Computed values

Ca2Pt3Si [R-3m]; PBEsol + spin-orbit coupling; plasma energy 4.3 eV; root mean square Fermi speed 0.51 ×10⁶ m/s; states of both spins at Fermi level 0.47 per eV per atom; electron phonon coupling lambda 0.42; transport electron phonon coupling 0.44; phonon energy below which half of the transport coupling lies 16 meV